DFT results

formula  functional  reflectance (λ = 450 nm) [%]  reflectance (λ = 550 nm) [%]  reflectance (λ = 633 nm) [%]  reflectance (λ = 650 nm) [%]
NaCl-type gadolinium phosphide  r²SCAN  35  34  37  37